Relaxed structures from a DFT study of these cases:
- a 2-atom W cluster on Ru(0001), with a full layer of H in fcc hollows
- a single W adatom on Ru(0001), with a full layer of H in fcc hollows
- a 3-atom W cluster on Ru(0001), with a full layer of H in fcc hollows

They can include metastable forms and reference structures, such as a clean host or a free molecule. Learned potentials proposed many of the starting structures, and made any amorphous part.

A slab (H16Ru64W), relaxed in r2SCAN+rVV10 with the first 32 atoms held:
81
Lattice="10.788 0 0 -5.394 9.3427 0 0 0 25.9" pbc="T T F"
Ru -0.002 1.559 2
Ru 2.695 1.559 2
Ru 5.392 1.559 2
Ru 8.089 1.559 2
Ru -1.35 3.894 2
Ru 1.347 3.894 2
Ru 4.044 3.894 2
Ru 6.741 3.894 2
Ru -2.699 6.23 2
Ru -0.002 6.23 2
Ru 2.695 6.23 2
Ru 5.392 6.23 2
Ru -4.047 8.566 2
Ru -1.35 8.566 2
Ru 1.347 8.566 2
Ru 4.044 8.566 2
Ru 1.347 0.78 4.126
Ru 4.044 0.78 4.126
Ru 6.741 0.78 4.126
Ru 9.438 0.78 4.126
Ru -0.002 3.116 4.126
Ru 2.695 3.116 4.126
Ru 5.392 3.116 4.126
Ru 8.089 3.116 4.126
Ru -1.35 5.452 4.126
Ru 1.347 5.452 4.126
Ru 4.044 5.452 4.126
Ru 6.741 5.452 4.126
Ru -2.699 7.787 4.126
Ru -0.002 7.787 4.126
Ru 2.695 7.787 4.126
Ru 5.392 7.787 4.126
Ru -0.009 1.55 6.247
Ru 2.69 1.564 6.248
Ru 5.398 1.564 6.248
Ru 8.097 1.55 6.246
Ru -1.35 3.889 6.222
Ru 1.347 3.898 6.237
Ru 4.044 3.891 6.24
Ru 6.74 3.898 6.237
Ru -2.704 6.229 6.231
Ru 0.003 6.229 6.231
Ru 2.699 6.228 6.224
Ru 5.389 6.228 6.223
Ru -4.037 8.578 6.204
Ru -1.35 8.564 6.231
Ru 1.336 8.578 6.205
Ru 4.043 8.561 6.228
Ru 1.36 0.788 8.314
Ru 4.044 0.779 8.344
Ru 6.726 0.789 8.314
Ru -0.002 3.108 8.343
Ru 2.693 3.115 8.341
Ru 5.394 3.115 8.341
Ru 8.089 3.108 8.343
Ru 1.319 5.423 8.349
Ru 6.768 5.423 8.349
Ru -1.35 5.451 8.332
Ru 2.579 7.743 8.346
Ru 5.508 7.744 8.348
Ru -2.7 7.801 8.348
Ru 0 7.801 8.348
Ru 9.437 0.794 8.455
Ru 4.043 5.509 8.469
H 1.321 2.334 9.378
H 4.044 2.337 9.376
H 6.766 2.334 9.379
H -1.35 2.406 9.379
H -0.001 4.667 9.384
H 2.728 4.671 9.382
H 5.359 4.672 9.382
H 8.088 4.667 9.384
H -4.003 7.001 9.428
H -1.35 7.017 9.359
H 1.303 7.002 9.429
H -2.697 9.334 9.388
H -0.004 9.334 9.388
H 4.042 6.096 10.063
W 4.047 8.119 10.096
H 9.43 0.647 10.213
H 4.062 7.4 11.701

A slab (H16Ru64W), relaxed in RPBE with the first 32 atoms held:
81
Lattice="10.788 0 0 -5.394 9.3427 0 0 0 25.9" pbc="T T F"
Ru -0.002 1.559 2
Ru 2.695 1.559 2
Ru 5.392 1.559 2
Ru 8.089 1.559 2
Ru -1.35 3.894 2
Ru 1.347 3.894 2
Ru 4.044 3.894 2
Ru 6.741 3.894 2
Ru -2.699 6.23 2
Ru -0.002 6.23 2
Ru 2.695 6.23 2
Ru 5.392 6.23 2
Ru -4.047 8.566 2
Ru -1.35 8.566 2
Ru 1.347 8.566 2
Ru 4.044 8.566 2
Ru 1.347 0.78 4.126
Ru 4.044 0.78 4.126
Ru 6.741 0.78 4.126
Ru 9.438 0.78 4.126
Ru -0.002 3.116 4.126
Ru 2.695 3.116 4.126
Ru 5.392 3.116 4.126
Ru 8.089 3.116 4.126
Ru -1.35 5.452 4.126
Ru 1.347 5.452 4.126
Ru 4.044 5.452 4.126
Ru 6.741 5.452 4.126
Ru -2.699 7.787 4.126
Ru -0.002 7.787 4.126
Ru 2.695 7.787 4.126
Ru 5.392 7.787 4.126
Ru -0.01 1.55 6.297
Ru 2.689 1.562 6.297
Ru 5.399 1.563 6.297
Ru 8.098 1.55 6.297
Ru -1.35 3.89 6.268
Ru 1.347 3.898 6.285
Ru 4.044 3.893 6.289
Ru 6.74 3.898 6.285
Ru -2.705 6.229 6.278
Ru 0.004 6.229 6.278
Ru 2.7 6.228 6.272
Ru 5.388 6.228 6.272
Ru -4.039 8.575 6.252
Ru -1.35 8.563 6.278
Ru 1.339 8.575 6.252
Ru 4.044 8.562 6.272
Ru 1.356 0.786 8.405
Ru 4.044 0.778 8.438
Ru 6.731 0.786 8.405
Ru -0.002 3.109 8.435
Ru 2.694 3.116 8.432
Ru 5.394 3.116 8.432
Ru 8.09 3.109 8.435
Ru 1.323 5.426 8.441
Ru 6.765 5.426 8.441
Ru -1.35 5.452 8.424
Ru -2.702 7.798 8.44
Ru 0.002 7.798 8.44
Ru 2.599 7.751 8.448
Ru 5.488 7.752 8.449
Ru 9.438 0.793 8.567
Ru 4.043 5.501 8.586
H 1.321 2.334 9.486
H 4.044 2.337 9.486
H 6.766 2.334 9.486
H -1.35 2.416 9.502
H -0.001 4.669 9.492
H 2.72 4.663 9.508
H 5.368 4.664 9.508
H 8.088 4.669 9.492
H -4.008 7.006 9.532
H -1.35 7.018 9.472
H 1.309 7.006 9.532
H -2.698 9.332 9.496
H -0.002 9.332 9.496
H 4.043 6.083 10.201
H 9.435 0.653 10.347
W 4.046 8.116 10.259
H 4.057 7.365 11.869

A slab (H16Ru64W), relaxed in PBEsol with the first 32 atoms held:
81
Lattice="10.788 0 0 -5.394 9.3427 0 0 0 25.9" pbc="T T F"
Ru -0.002 1.559 2
Ru 2.695 1.559 2
Ru 5.392 1.559 2
Ru 8.089 1.559 2
Ru -1.35 3.894 2
Ru 1.347 3.894 2
Ru 4.044 3.894 2
Ru 6.741 3.894 2
Ru -2.699 6.23 2
Ru -0.002 6.23 2
Ru 2.695 6.23 2
Ru 5.392 6.23 2
Ru -4.047 8.566 2
Ru -1.35 8.566 2
Ru 1.347 8.566 2
Ru 4.044 8.566 2
Ru 1.347 0.78 4.126
Ru 4.044 0.78 4.126
Ru 6.741 0.78 4.126
Ru 9.438 0.78 4.126
Ru -0.002 3.116 4.126
Ru 2.695 3.116 4.126
Ru 5.392 3.116 4.126
Ru 8.089 3.116 4.126
Ru -1.35 5.452 4.126
Ru 1.347 5.452 4.126
Ru 4.044 5.452 4.126
Ru 6.741 5.452 4.126
Ru -2.699 7.787 4.126
Ru -0.002 7.787 4.126
Ru 2.695 7.787 4.126
Ru 5.392 7.787 4.126
Ru -0.007 1.55 6.238
Ru 2.689 1.563 6.238
Ru 5.398 1.563 6.238
Ru 8.094 1.55 6.238
Ru -1.35 3.89 6.215
Ru 1.347 3.897 6.229
Ru 4.044 3.891 6.231
Ru 6.741 3.897 6.229
Ru -2.703 6.229 6.223
Ru 0.002 6.229 6.223
Ru 2.698 6.228 6.217
Ru 5.39 6.228 6.217
Ru -4.037 8.577 6.2
Ru -1.35 8.564 6.222
Ru 1.337 8.577 6.201
Ru 4.044 8.561 6.222
Ru 1.361 0.788 8.306
Ru 4.044 0.779 8.33
Ru 6.726 0.788 8.306
Ru -0.002 3.107 8.33
Ru 2.693 3.117 8.329
Ru 5.395 3.117 8.329
Ru 8.089 3.107 8.33
Ru 1.32 5.423 8.337
Ru 6.768 5.423 8.337
Ru -1.35 5.451 8.321
Ru 2.58 7.743 8.333
Ru 5.507 7.743 8.334
Ru -2.7 7.798 8.333
Ru 0 7.798 8.333
Ru 9.438 0.8 8.422
Ru 4.043 5.507 8.434
H -1.35 7.016 9.348
H 1.326 2.336 9.365
H 4.044 2.337 9.361
H 6.762 2.336 9.365
H -1.35 2.394 9.376
H -0.004 4.665 9.37
H 2.729 4.678 9.372
H 5.359 4.679 9.372
H 8.091 4.664 9.37
H -3.997 6.995 9.416
H 1.297 6.996 9.415
H -2.696 9.334 9.372
H -0.004 9.334 9.372
H 4.044 6.085 10.044
W 4.046 8.114 10.082
H 9.436 0.651 10.175
H 4.055 7.26 11.628

A slab (H16Ru64W2), relaxed in r2SCAN+rVV10 with the first 32 atoms held:
82
Lattice="10.788 0 0 -5.394 9.3427 0 0 0 25.9" pbc="T T F"
Ru -0.002 1.559 2
Ru 2.695 1.559 2
Ru 5.392 1.559 2
Ru 8.089 1.559 2
Ru -1.35 3.894 2
Ru 1.347 3.894 2
Ru 4.044 3.894 2
Ru 6.741 3.894 2
Ru -2.699 6.23 2
Ru -0.002 6.23 2
Ru 2.695 6.23 2
Ru 5.392 6.23 2
Ru -4.047 8.566 2
Ru -1.35 8.566 2
Ru 1.347 8.566 2
Ru 4.044 8.566 2
Ru 1.347 0.78 4.126
Ru 4.044 0.78 4.126
Ru 6.741 0.78 4.126
Ru 9.438 0.78 4.126
Ru -0.002 3.116 4.126
Ru 2.695 3.116 4.126
Ru 5.392 3.116 4.126
Ru 8.089 3.116 4.126
Ru -1.35 5.452 4.126
Ru 1.347 5.452 4.126
Ru 4.044 5.452 4.126
Ru 6.741 5.452 4.126
Ru -2.699 7.787 4.126
Ru -0.002 7.787 4.126
Ru 2.695 7.787 4.126
Ru 5.392 7.787 4.126
Ru -0.011 1.548 6.248
Ru 8.096 1.553 6.232
Ru -1.346 3.889 6.219
Ru 4.037 3.885 6.223
Ru 6.734 3.901 6.236
Ru -2.706 6.229 6.225
Ru -0.004 6.227 6.221
Ru 2.691 6.229 6.214
Ru 5.402 6.234 6.196
Ru -4.048 8.572 6.214
Ru -1.347 8.56 6.249
Ru 1.333 8.566 6.195
Ru 4.036 8.562 6.233
Ru 2.686 1.565 6.264
Ru 5.396 1.561 6.253
Ru 1.347 3.91 6.261
Ru 1.346 0.773 8.329
Ru 6.733 0.757 8.314
Ru 5.387 3.105 8.35
Ru 8.082 3.113 8.329
Ru -1.347 5.456 8.325
Ru 0.037 7.793 8.314
Ru 2.647 7.785 8.297
Ru 4.036 0.78 8.354
Ru 0.003 3.101 8.352
Ru 2.696 3.125 8.357
Ru 4.082 5.434 8.386
Ru 6.745 5.44 8.363
Ru 1.305 5.453 8.445
Ru -2.71 7.791 8.352
Ru 5.453 7.763 8.389
Ru 9.404 0.795 8.451
H -1.337 7.005 9.349
H 4.046 2.342 9.395
H 6.754 2.318 9.362
H -1.335 2.396 9.375
H 1.328 2.35 9.388
H -0.088 4.608 9.373
H 5.417 4.671 9.411
H 8.074 4.679 9.365
H -4.028 7 9.431
H -2.696 9.315 9.394
H 0.027 9.328 9.383
H 9.087 0.641 10.169
H 1.255 5.784 10.193
W 4.062 8.127 10.257
W 3.064 5.803 10.456
H 2.559 7.395 11.204
H 4.51 6.687 11.348
H 3.764 4.61 11.504

A slab (H16Ru64W2), relaxed in RPBE with the first 32 atoms held:
82
Lattice="10.788 0 0 -5.394 9.3427 0 0 0 25.9" pbc="T T F"
Ru -0.002 1.559 2
Ru 2.695 1.559 2
Ru 5.392 1.559 2
Ru 8.089 1.559 2
Ru -1.35 3.894 2
Ru 1.347 3.894 2
Ru 4.044 3.894 2
Ru 6.741 3.894 2
Ru -2.699 6.23 2
Ru -0.002 6.23 2
Ru 2.695 6.23 2
Ru 5.392 6.23 2
Ru -4.047 8.566 2
Ru -1.35 8.566 2
Ru 1.347 8.566 2
Ru 4.044 8.566 2
Ru 1.347 0.78 4.126
Ru 4.044 0.78 4.126
Ru 6.741 0.78 4.126
Ru 9.438 0.78 4.126
Ru -0.002 3.116 4.126
Ru 2.695 3.116 4.126
Ru 5.392 3.116 4.126
Ru 8.089 3.116 4.126
Ru -1.35 5.452 4.126
Ru 1.347 5.452 4.126
Ru 4.044 5.452 4.126
Ru 6.741 5.452 4.126
Ru -2.699 7.787 4.126
Ru -0.002 7.787 4.126
Ru 2.695 7.787 4.126
Ru 5.392 7.787 4.126
Ru 5.402 6.231 6.241
Ru 1.339 8.563 6.247
Ru -0.009 1.548 6.297
Ru 2.687 1.563 6.314
Ru 5.397 1.559 6.302
Ru 8.098 1.552 6.28
Ru -1.346 3.889 6.265
Ru 1.349 3.909 6.314
Ru 4.039 3.888 6.272
Ru 6.737 3.899 6.284
Ru -2.704 6.229 6.272
Ru -0.001 6.226 6.268
Ru 2.696 6.228 6.265
Ru -4.049 8.569 6.263
Ru -1.346 8.56 6.295
Ru 4.039 8.56 6.282
Ru 1.343 0.771 8.421
Ru 4.038 0.777 8.448
Ru 6.736 0.758 8.403
Ru 0.003 3.102 8.442
Ru 2.698 3.126 8.45
Ru 5.389 3.105 8.438
Ru 8.086 3.111 8.421
Ru -1.347 5.456 8.413
Ru -2.707 7.789 8.443
Ru 0.035 7.79 8.402
Ru 2.657 7.779 8.399
Ru 4.068 5.434 8.501
Ru 6.749 5.438 8.451
Ru 1.316 5.453 8.549
Ru 5.444 7.767 8.5
Ru 9.409 0.792 8.561
H 4.05 2.336 9.503
H 6.757 2.317 9.47
H -1.335 2.395 9.495
H 1.329 2.35 9.496
H -0.08 4.616 9.487
H 5.426 4.668 9.521
H 8.075 4.677 9.475
H -4.02 6.995 9.539
H -1.334 7.003 9.459
H -2.694 9.314 9.502
H 0.029 9.326 9.489
H 9.088 0.653 10.293
H 1.27 5.782 10.327
W 4.075 8.135 10.415
W 3.079 5.791 10.625
H 2.539 7.396 11.34
H 4.509 6.7 11.543
H 3.781 4.617 11.714

A slab (H16Ru64W2), relaxed in PBEsol with the first 32 atoms held:
82
Lattice="10.788 0 0 -5.394 9.3427 0 0 0 25.9" pbc="T T F"
Ru -0.002 1.559 2
Ru 2.695 1.559 2
Ru 5.392 1.559 2
Ru 8.089 1.559 2
Ru -1.35 3.894 2
Ru 1.347 3.894 2
Ru 4.044 3.894 2
Ru 6.741 3.894 2
Ru -2.699 6.23 2
Ru -0.002 6.23 2
Ru 2.695 6.23 2
Ru 5.392 6.23 2
Ru -4.047 8.566 2
Ru -1.35 8.566 2
Ru 1.347 8.566 2
Ru 4.044 8.566 2
Ru 1.347 0.78 4.126
Ru 4.044 0.78 4.126
Ru 6.741 0.78 4.126
Ru 9.438 0.78 4.126
Ru -0.002 3.116 4.126
Ru 2.695 3.116 4.126
Ru 5.392 3.116 4.126
Ru 8.089 3.116 4.126
Ru -1.35 5.452 4.126
Ru 1.347 5.452 4.126
Ru 4.044 5.452 4.126
Ru 6.741 5.452 4.126
Ru -2.699 7.787 4.126
Ru -0.002 7.787 4.126
Ru 2.695 7.787 4.126
Ru 5.392 7.787 4.126
Ru -0.007 1.548 6.239
Ru 5.398 1.56 6.243
Ru 8.096 1.55 6.227
Ru -1.345 3.889 6.213
Ru 4.038 3.885 6.217
Ru 6.738 3.898 6.227
Ru -2.702 6.228 6.218
Ru -0.003 6.228 6.216
Ru 2.695 6.227 6.207
Ru 5.404 6.234 6.192
Ru -4.047 8.572 6.21
Ru -1.346 8.56 6.239
Ru 1.336 8.565 6.192
Ru 4.039 8.56 6.229
Ru 2.687 1.565 6.255
Ru 1.349 3.906 6.252
Ru 1.35 0.775 8.319
Ru 4.039 0.78 8.338
Ru 6.733 0.758 8.305
Ru 0.001 3.101 8.338
Ru 2.698 3.126 8.349
Ru 5.39 3.106 8.333
Ru 8.085 3.113 8.317
Ru 6.748 5.439 8.343
Ru -1.344 5.455 8.312
Ru -2.71 7.789 8.335
Ru 0.033 7.795 8.303
Ru 2.641 7.781 8.293
Ru 9.411 0.796 8.428
Ru 4.087 5.433 8.365
Ru 1.305 5.45 8.418
Ru 5.457 7.763 8.373
H 6.754 2.319 9.348
H -1.336 7.007 9.335
H 4.047 2.342 9.38
H -1.336 2.386 9.37
H 1.333 2.351 9.375
H -0.071 4.616 9.366
H 5.426 4.665 9.399
H 8.078 4.677 9.35
H -4.021 6.99 9.417
H -2.695 9.319 9.377
H 0.021 9.33 9.37
H 9.102 0.677 10.138
H 1.245 5.799 10.156
W 4.039 8.144 10.232
W 3.067 5.797 10.429
H 2.547 7.392 11.166
H 4.481 6.679 11.323
H 3.823 4.631 11.473
